Simulation summary

CoNi5Si6 (Pmm2) by r2SCAN (remark: without LO-TO splitting) => top optical phonon 432 cm⁻¹
tetragonal ordered GeS0.4Se0.2Te0.4 (I4mm) by PBEsol => energy of formation -0.14 eV per atom